r2SCAN+rVV10 predicts that polar orthorhombic (Pca21) HfO2 with La on 3.12% of the cation sites and F on 1.56% of the anion sites (cell relaxed to zero stress, single Hf31LaO63F SQS, all units switched together via the tetragonal structure) (remark: the tetragonal structure is distorted) has a mean travel of the anions relative to the cations of 0.570 Å and an effective charge of an anion over its travel of -1.92 e.

r2SCAN+rVV10 gives polar orthorhombic (Pca21) Hf0.5Zr0.5O2 with Ga on 6.25% of the cation sites and compensating vacancies on 1.56% of the O sites ((001) film at +1% biaxial strain, one quasi-random Hf15Zr15Ga2O63 cell, uniform polarization reversal with oxygen crossing the cation planes, through Pbcm) a mean travel of the anions relative to the cations of 0.760 Å and an effective charge of an anion over its travel of -2.04 e.

r2SCAN+rVV10 gives polar orthorhombic (Pca21) ZrO2 with Y on 3.12% of the cation sites, Sc on 3.12% of the cation sites and compensating vacancies on 1.56% of the O sites (stress-free, one quasi-random Zr30YScO63 cell, uniform polarization reversal with the polar and spacer layers swapping roles) a mean travel of the anions relative to the cations of 0.535 Å and an effective charge of an anion over its travel of -1.97 e.

r2SCAN+rVV10 predicts that polar orthorhombic (Pca21) Hf0.5Zr0.5O2 with Y on 6.25% of the cation sites and Ta on 6.25% of the cation sites (stress-free, one quasi-random Hf14Zr14Y2Ta2O64 cell, uniform polarization reversal with oxygen crossing the cation planes, through Pbcm) has a mean travel of the anions relative to the cations of 0.698 Å and an effective charge of an anion over its travel of -2.03 e.

r2SCAN+rVV10 predicts that polar orthorhombic (Pca21) Hf0.5Zr0.5O2 with Ta on 3.12% of the cation sites and N on 1.56% of the anion sites (stress-free, one quasi-random Zr16Hf15TaO63N cell, uniform polarization reversal with oxygen crossing the cation planes, through Pbcm) has a mean travel of the anions relative to the cations of 0.691 Å and an effective charge of an anion over its travel of -2.03 e.

r2SCAN+rVV10 gives Pca2₁ HfO2 with 3.12% Co on cation sites, compensated by vacancies on 1.56% of O sites (σ = 0, Hf31CoO63 SQS (one configuration), homogeneous P reversal through Pbcm, O anions traversing the metal planes) a mean travel of the anions relative to the cations of 0.693 Å and an effective charge of an anion over its travel of -2.02 e.

r2SCAN+rVV10 predicts that polar o-HfO2 with 6.25% of the cations replaced by Ce (+3% biaxially strained (111) film, disorder represented by a single Hf30Ce2O64 SQS, concerted polarization flip via Pbcm as the oxygens pass between cations from one side of their plane to the other) has a mean travel of the anions relative to the cations of 0.807 Å and an effective charge of an anion over its travel of -2.05 e.

r2SCAN+rVV10 gives Pca2₁ Hf0.5Zr0.5O2 with 6.25% Al on cation sites, compensated by vacancies on 1.56% of O sites ((001)-oriented film at -2% epitaxial strain, biaxial, one Hf15Zr15Al2O63 special quasirandom structure, uniform switching through the t-phase) a mean travel of the anions relative to the cations of 0.516 Å and an effective charge of an anion over its travel of -2.04 e.

r2SCAN+rVV10 gives Pca2₁ ZrO2 with 6.25% Sc on cation sites, compensated by vacancies on 1.56% of O sites ((001) film with εxx = εyy = -1% in the film plane, one Zr30Sc2O63 SQS supercell, homogeneous reversal, former spacer layers carrying the polarization afterwards and former polar layers acting as spacers) a mean travel of the anions relative to the cations of 0.551 Å and an effective charge of an anion over its travel of -2.01 e.

r2SCAN+rVV10 predicts that polar orthorhombic (Pca21) ZrO2 with La on 6.25% of the cation sites and compensating vacancies on 1.56% of the O sites, with the dopants filling adjacent cation planes in turn, normal to the polar phase's b axis (Zr30La2O63 cell, zero applied stress, homogeneous P reversal with polar → spacer and spacer → polar layer transformation) has a mean travel of the anions relative to the cations of 0.516 Å and an effective charge of an anion over its travel of -1.96 e.

r2SCAN+rVV10 predicts that polar orthorhombic (Pca21) ZrO2 with Sc on 18.8% of the cation sites and compensating vacancies on 4.69% of the O sites (stress-free, one quasi-random Zr26Sc6O61 cell, uniform polarization reversal through the tetragonal structure) (remark: a more distorted form of the stress-free polar phase is lower) has a mean travel of the anions relative to the cations of 0.422 Å and an effective charge of an anion over its travel of -2.01 e.

r2SCAN+rVV10 gives polar orthorhombic (Pca21) HfO2 with Ce on 12.5% of the cation sites, with the dopants clustered on neighbouring sites (stress-free, Hf28Ce4O64 cell, uniform polarization reversal with the polar and spacer layers swapping roles) a mean travel of the anions relative to the cations of 0.531 Å and an effective charge of an anion over its travel of -1.93 e.

r2SCAN+rVV10 predicts that polar o-Hf0.5Zr0.5O2 with 6.25% of the cations replaced by Ti (-2% biaxially strained (111) film, disorder represented by a single Hf15Zr15Ti2O64 SQS, concerted polarization flip via Pbcm as the oxygens pass between cations from one side of their plane to the other) has a mean travel of the anions relative to the cations of 0.655 Å and an effective charge of an anion over its travel of -2.03 e.

r2SCAN+rVV10 predicts that Pca2₁ ZrO2 with 9.38% Mn on cation sites, compensated by vacancies on 4.69% of O sites (cell relaxed to zero stress, single Zr29Mn3O61 SQS, all units switched together via the tetragonal structure) (remark: a more distorted form of the stress-free polar phase is lower; an electronic state is unsure; the tetragonal structure is no minimum here, so the path may pass by others) has a mean travel of the anions relative to the cations of 0.445 Å and an effective charge of an anion over its travel of -2.01 e.

r2SCAN+rVV10 gives polar orthorhombic (Pca21) HfO2 with Sc on 6.25% of the cation sites and compensating vacancies on 1.56% of the O sites ((001) film at -3% biaxial strain, one quasi-random Hf30Sc2O63 cell, uniform polarization reversal with the polar and spacer layers swapping roles) a mean travel of the anions relative to the cations of 0.577 Å and an effective charge of an anion over its travel of -2.05 e.

r2SCAN+rVV10 gives polar orthorhombic (Pca21) Hf0.5Zr0.5O2 with Y on 6.25% of the cation sites, compensating vacancies on 1.56% of the O sites and uncompensated vacancies on 3.12% of the O sites (stress-free, one quasi-random Hf15Zr15Y2O61 cell, uniform polarization reversal with oxygen crossing the cation planes, through Pbcm) a mean travel of the anions relative to the cations of 0.725 Å and an effective charge of an anion over its travel of -2.02 e.